Computed values

## α-cristobalite SiO2(101) with a single-silanol density of 4.9 nm⁻², gain peak (mostly the umbrella of CH3 bonded to C; the higher in wavenumber of 2 such) in the infrared difference spectrum (after less before, reacting groups only, field normal to the surface, 20 cm-1 line width) of the step O-HfCl3* + tBuOH → O-HfCl2(OtBu)* + HCl (earlier: HfCl4 binds at O-H and loses Cl as HCl), lateral cell size 1.6 nm²
r2SCAN+rVV10 results
remark: such values missed their lab check in r2SCAN+rVV10; the product may have lower forms
harmonic frequency ω: 1410 cm-1